| Formula | Symmetry | Functional | Remark | Result |
|---|---|---|---|---|
| V3BrCl5 | Cm, #8 | r2SCAN | - | crystal density 3.47 g/cm^3; energy above the convex hull of competing phases 34 meV per atom; cohesion energy 4.04 eV per atom |
| NaGa4 | I4/mmm, #139 | r2SCAN | - | shear modulus μ 26 GPa; tensile modulus 66 GPa |
| Li2SiTeO6 | P-31c | r2SCAN+rVV10 | - | volume 10.1 Å3/atom |
| double perovskite Ba2MgMoO6 | - | r2SCAN | - | crystal density 6.14 g/cm^3; cohesion energy 5.74 eV per atom |
| ScTiO3 | Pnma | r2SCAN | - | volume 10.4 Å3/atom |
| TiTeI | P63mc | r2SCAN+rVV10 | the magnetic order is undecided | maximum on-site magnetic moment 0.85 Bohr magnetons; magnetisation μ_0M 0.13 T; energy of the lowest non-ferromagnetic order relative to the ferromagnetic state 0.0 meV per magnetic atom |
| Ni2Cr2O7 | C2/m, #12 | r2SCAN+U | - | calculated electronic band gap 0.65 eV |
| Fe2GeSe4 | P-42m, #111 | r2SCAN | - | volume 23.9 Å3/atom |